Simulation summary

[HSE06] β-Si3N4 (P63/m), vacancy of N next to a vacancy of Si, charge +1, spin 1, on the N site with 3 Si at a mean 1.73 Å, about C1 symmetry, nucleus: N with 2 Si at 1.64 Å, 3.09 Å from the atom with the most spin: nitrogen-14 hyperfine interaction tensor eigenvalue closest to zero = 9.12 MHz, principal component of A(¹⁴N) with the second-largest magnitude = 10.5 MHz, largest-magnitude principal component of the nitrogen-14 hyperfine interaction = 17.1 MHz, core spin-polarisation contribution to the ¹⁴N Fermi contact term = -2.80 MHz